## Fm-3m AcH2(110) on F-43m InP(110)
r2SCAN+rVV10 results
remark: this method failed a lab check: work of separation
work of separation: 1.92 J/m²

## CoPt(001) (P4/mmm) with a NbN(100) (Fm-3m) overlayer
r2SCAN+rVV10 results
work of separation: 3.11 J/m²
shortest distance across: 2.52 Å
contact potential: -1.90 eV

## F-43m GaP(110) on Fm-3m Na2O(110)
r2SCAN+rVV10 results
work of separation: 1.60 J/m²
shortest distance across: 1.97 Å
interface dipole: 3.43 eV

## ZnxCd1−xSe (x = 0.125)–CdSe heterointerface, (110) orientation, at the in-plane lattice constant of GaSb
HSE06 + SOC results
electron barrier from the first layer into the second: -0.0163 eV
hole barrier from the first layer into the second: 0.00959 eV
computed first layer's gap: 1.40 eV
computed second layer's gap: 1.39 eV

## Sr0.5Ca0.5SnO3/AgTaO3 on SrTiO3(001)
a dielectric-dependent hybrid + SOC results
remark: this method failed a lab check: barrier for electrons
electron barrier from the first layer into the second: -0.420 eV

## BiOI(001) (P4/nmm) with a CaHCl(001) (P4/nmm) overlayer
r2SCAN+rVV10 results
work of separation: 0.316 J/m²
shortest distance across: 3.68 Å
interface dipole: 0.365 eV

## P6/mmm YB2(10-11) on F-43m InP(110)
r2SCAN+rVV10 results
shortest distance across: 1.97 Å
interface dipole: -1.20 eV

## Ba2CaWO6(001) (I4/m)/CuAlO2(10-10) (P63/mmc) interface
r2SCAN+rVV10 with HSE06 band edges results
valence offset (film less substrate): -1.38 eV
conduction offset (film less substrate): -0.637 eV

## P4/nmm ThOTe(001) on Imma SiB3(010)
r2SCAN+rVV10 with HSE06 band edges results
valence offset (film less substrate): 0.844 eV
conduction offset (film less substrate): -0.804 eV

## TeO2(101) (P41212)/WSe2(0001) (P63/mmc) interface
r2SCAN+rVV10 with HSE06 band edges results
valence offset (film less substrate): -1.90 eV
conduction offset (film less substrate): 0.807 eV

## Pmc21 ScAlN2(010) [wurtzite (10-10)] on Fm-3m NdN(100), fit 2
r2SCAN+rVV10 results
work of separation: 1.31 J/m²
shortest distance across: 2.26 Å
interface dipole: 0.219 eV

## CoSi2(110) (Fm-3m)/RbSmO2(10-14) (R-3m) contact, lattice match 3
r2SCAN+rVV10 with HSE06 band edges results
remark: this method failed a lab check: a barrier's change between two metals on one substrate; 4f levels left out
electron barrier: 2.56 eV
hole barrier: 2.32 eV

## a-SiO2/a-HfO2 heterostructure with a ternary oxide interlayer of 50 cation% Bi and 50 cation% Ta
DFT-r2SCAN results
remark: a learned potential made the glass
threshold shift: -0.437 V
added thickness: 3.24 Å
energy per cation from its crystalline oxide: -0.188 eV

## P63/mmc Hf3Al3C5(0001) on Pm-3m LaCd(100)
r2SCAN+rVV10 results
work of separation: 2.32 J/m²
shortest distance across: 2.61 Å
contact potential: -0.209 eV

## GaAs/In0.3125Al0.6875P on Al0.6875Ga0.3125As(001)
HSE06 + SOC results
electron barrier from the first layer into the second: 0.00562 eV
hole barrier from the first layer into the second: 0.781 eV
computed first layer's gap: 1.28 eV
computed second layer's gap: 2.07 eV

## Mg(10-11) (P63/mmc)/MgF2(100) (P42/mnm) contact, lattice match 2
r2SCAN+rVV10 with HSE06 band edges results
remark: this method failed a lab check: a barrier's change between two metals on one substrate
electron barrier: 1.84 eV
hole barrier: 7.79 eV

## NiB(111) (Cmcm) with an Al(100) (Fm-3m) overlayer
r2SCAN+rVV10 results
work of separation: 2.78 J/m²
shortest distance across: 2.15 Å
contact potential: -1.10 eV

## RbTmO2(0001) (R-3m)/MoTe2(0001) (P63/mmc) interface
r2SCAN+rVV10 with HSE06 band edges results
remark: 4f levels left out
valence offset (film less substrate): 0.0705 eV
conduction offset (film less substrate): 3.98 eV

## KCuO2(010) (Cmcm)/GeTe(100) (Fm-3m) interface
r2SCAN+rVV10 with HSE06 band edges results
valence offset (film less substrate): -0.937 eV
conduction offset (film less substrate): 1.72 eV

## Ti2AlC(0001) (P63/mmc)/ZnO(10-10) (P63mc) contact
r2SCAN+rVV10 with HSE06 band edges results
remark: this method failed a lab check: a barrier's change between two metals on one substrate
electron barrier: 0.0208 eV
hole barrier: 2.50 eV

## I41/amd Sn(110) on R-3m BaTiF6(11-20)
r2SCAN+rVV10 results
remark: this method failed a lab check: work of separation
work of separation: 0.225 J/m²

## NbN(10-11) (P-6m2) with a TaN(10-11) (P-6m2) overlayer, lattice match 2
r2SCAN+rVV10 results
work of separation: 5.72 J/m²
shortest distance across: 2.21 Å
contact potential: 0.598 eV

## Co2MnAl(100) (Fm-3m) with a Sn(110) (I41/amd) overlayer
r2SCAN+rVV10 results
work of separation: 2.84 J/m²
shortest distance across: 2.48 Å
contact potential: 0.182 eV

## Fm-3m Au(111) on Pnma BaBr2(100)
r2SCAN+rVV10 results
shortest distance across: 2.74 Å
interface dipole: 0.334 eV